formula; symmetry; system; functional; result
AlLi3S3; P1, triclinic; -; r2SCAN+rVV10; magnetization M 0.00 Bohr magnetons per atom
SrTcSbF; P4/nmm; -; r2SCAN; cell volume per atom 20.8 Å³/atom
Ga3Tb5; I4/mcm, tetragonal; -; r2SCAN; cell volume per atom 25.8 Å³/atom
cubic F6MnRb2; -; -; r2SCAN+U; E_form -2.94 eV per atom
ZnWO4; P2/c; -; HSE06; calculated smallest direct gap 4.44 eV
Al2W7; I4/mmm, tetragonal; no spin; r2SCAN; "volumetric mass density 15.85 g/cm3; energy of cohesion 6.89 eV per atom; total DOS at the Fermi energy 0.80 per eV per atom"
AgTe4TlY; P4/nmm, tetragonal; -; r2SCAN+rVV10; E_form -0.73 eV per atom
ordered Ba0.5Ca0.5Cl2; Pmc2_1, orthorhombic; -; r2SCAN+rVV10; calculated smallest direct gap 5.17 eV